Computed values

We ran r2SCAN+U on MnGeO₄ [Cmmm] and found that its mean atoms-in-molecules (AIM) charge on Mn is 2.08 e, its mean atoms-in-molecules (AIM) charge on Ge is 2.59 e and its mean atoms-in-molecules (AIM) charge on O is -1.17 e.
We ran DFT (r2SCAN) on SrLa₃In₄ [P4/mmm] and found that its nearest-neighbour La–In distance is 3.44 angstrom and its nearest-neighbour Sr–In distance is 3.45 angstrom.
We ran r2SCAN+rVV10 on CsRbTlSb [Imm2] and found that its nearest-neighbour Tl–Sb distance is 2.99 angstrom and its nearest-neighbour Cs–Rb distance is 3.79 angstrom.
When Ce₂Ni₂In [P4/mbm] is calculated with DFT (r2SCAN), the formation energy per atom is -0.45 eV atom⁻¹.
When Tl₂NiCl₃F [Immm] is calculated with r2SCAN+U shifted to the HSE06 gap, the refractive index along the a axis at 589 nm is 2.06, the refractive index nb at 589 nm is 2.12 and the nc(589 nm) is 2.09.
When Sr2Rh4InSn3 [P-4m2] is calculated with DFT (r2SCAN), the CIELAB lightness is 79, the CIELAB red-green coordinate a* is 1, the yellowness (b*) is 4 and the metric chroma C*ab is 4.
When Ba₂MnTe₃ [Pnma] is calculated with r2SCAN+rVV10, the total magnetic moment per atom is 0.00 μB per atom.
We ran r2SCAN+U on KCr₂TiO₈ [C2/m] and found that its formation energy per atom is -2.19 eV atom⁻¹.